Formula & Space group & System & Theory & Remark & Result \\
\hline
RhAg$_{2}$F$_{8}$ & C2/m & (100)-oriented surface, 9.6 Å film & AM05 & - & work function 7.08 eV \\
Fr$_{2}$TlRhF$_{6}$ & Fm$\bar{3}$m & (110)-oriented surface, 6.5 Å film & TM & doubtful: it includes the strain energy of another functional's geometry & surface energy 0.30 J/m² \\